DFT results

Crystal; Symmetry; Method; Result
Na3LiNiTeO6; C2; r2SCAN+U; "shortest Te–O distance 1.95 Å; shortest Li–O distance 1.98 Å; shortest Ni–O distance 2.10 Å; shortest Na–O distance 2.22 Å"
hexagonal Y3Sc3RuBi2; P-62m; r2SCAN+rVV10; "shortest Sc–Ru distance 2.74 Å; shortest Y–Ru distance 3.11 Å; shortest Sc–Bi distance 3.18 Å"
monoclinic Li2Ag2ZnF6; C2/m; r²SCAN; "shortest Li–F distance 2.00 Å; shortest Zn–F distance 2.01 Å; shortest Ag–F distance 2.43 Å"
CaMgSbI; R-3m; r2SCAN+rVV10; "shortest Mg–Sb distance 2.82 Å; shortest Ca–I distance 3.15 Å"
Ba2CuO2F2; I4/mmm; r²SCAN; "shortest Cu–O distance 2.04 Å; shortest Ba–F distance 2.62 Å"
monoclinic Ta2Mo4Ga3C3; C2/c; r²SCAN; "shortest Mo–C distance 2.12 Å; shortest Ta–C distance 2.15 Å; shortest Mo–Ga distance 2.74 Å"
Ba2In2Al; C2/m; r²SCAN; "shortest In–Al distance 2.85 Å; shortest Ba–Al distance 3.60 Å; shortest Ba–In distance 3.60 Å"
rhombohedral ordered BaPt3As0.5P0.5; R-3m; r²SCAN; "shortest Pt–P distance 2.35 Å; shortest Pt–As distance 2.52 Å; shortest Ba–Pt distance 3.34 Å"